DFT results

DD-PBE0 run on MgCd2ZnTe4 (R3m), Sb substituting for Te (next to 1 Cd and 3 Zn), 1 in 16 (remark: doubtful: a missing or small moment may come from starting with too little spin, or none) finished: total spin moment m_s of the cell = 0.000 Bohr magnetons, highest spin moment of any atom = 0.000 Bohr magnetons
r²SCAN run on AlGaBN3 (Cmc21), neutral point defect B_i, 24-atom cell finished: total spin moment m_s of the cell = 1 Bohr magnetons, highest spin moment of any atom = 0.122 Bohr magnetons
r²SCAN+D3(BJ)-ATM run on BiN9 (P-1), point defect C_N (site 1 of 9), 1 in 36 finished: total spin moment m_s of the cell = 1 Bohr magnetons, highest spin moment of any atom = 0.244 Bohr magnetons
SCAN+rVV10 run on monoclinic ZrO2 (P21/c), point defect Lu_Zr, 6.25% Lu finished: total spin moment m_s of the cell = 1 Bohr magnetons, highest spin moment of any atom = 0.097 Bohr magnetons